DFT results

HgTe₃ (C2) / r2SCAN meta-GGA / ΔH_f: -0.07 eV atom⁻¹